zinc-blende GaAs (space group F-43m), Si on Ga's site next to a vacancy of Ga, charge 0, spin 1, about C1 symmetry, nucleus: As with 3 Ga at 2.44 to 2.46 Å, 3.91 Å from the atom with the most spin; HSE06 (remark: the ground state is unsure; the isotropic part lacks core polarization; in a test radical the isotropic part was over 25% off the all-electron value); smallest-magnitude principal value of the ⁷⁵As hyperfine tensor: 94.7 MHz; principal HFCC A(⁷⁵As), intermediate in magnitude: 99.1 MHz; largest-magnitude principal value of the ⁷⁵As hyperfine tensor: 347 MHz